Simulation summary

orthorhombic intermetallic CaPtCd2 [Cmcm, orthorhombic], (130) surface plane by DFT (r2SCAN) → surface energy 0.82 J/m²
orthorhombic LiGe3Te4 [Cmmm, orthorhombic], (111) surface plane by r²SCAN+rVV10 → surface energy 0.40 J/m²